compound & space group & theory & result \\
\hline
Sc2FeNiC & P4/mmm & r2SCAN meta-GGA & intensity reflection coefficient at 450 nm 46 %; intensity reflection coefficient at 550 nm 46 %; intensity reflection coefficient at 633 nm 45 %; intensity reflection coefficient at 650 nm 45 % \\
Ac2TlIn & #225 & r2SCAN meta-GGA & density of states at the Fermi energy 0.66 per eV per atom \\
C12H13NOS & #4 & r2SCAN+rVV10 & average QTAIM atomic volume of C 9.5 Å³; average QTAIM atomic volume of H 6.4 Å³; average QTAIM atomic volume of O 17.6 Å³; average QTAIM atomic volume of N 10.7 Å³; average QTAIM atomic volume of S 31.8 Å³ \\
strontium thioaluminate & #66 & r2SCAN meta-GGA & stiffness matrix element C11 127 GPa; stiffness matrix element C12 20.6 GPa; stiffness matrix element C13 20.7 GPa; stiffness matrix element C22 61.2 GPa; stiffness matrix element C23 21.6 GPa; stiffness matrix element C33 64.2 GPa \\
Sr3MoN4 & #31 & r2SCAN meta-GGA & electron DOS mass m_de 2.2 m_0; effective density of states at the conduction band edge at 300 K 8.3e+19 per cm³; CB1–CB2 separation 0.09 eV; hole eff. mass 2.8 m_0; valence-band density-of-states effective mass 2.7 m_0; effective valence band density of states (300 K) 1.1e+20 per cm³ \\
Sr2VWO6 & #12 & r2SCAN+U & energy above the convex hull 0.0 meV per atom; D_calc 6.82 g/cm³ \\
LaTaO3(TeO3) & P-1 & r2SCAN meta-GGA & La 5d orbital occupancy per atom 1.1; mean energy of the filled lanthanum 5d states measured from the valence band edge -3.06 eV; La 4f orbital occupancy per atom 0.2; mean energy of the filled lanthanum 4f states measured from the valence band edge -2.11 eV; Ta 5d orbital occupancy per atom 2.4; mean energy of the filled tantalum 5d states measured from the valence band edge -3.36 eV \\
C12H8N2O4S2 & C2/c & r2SCAN+rVV10 & C–H nearest-neighbor distance 1.08 Å; O–N nearest-neighbor distance 1.23 Å; NN C–C separation 1.38 Å; C–S nearest-neighbor distance 1.77 Å \\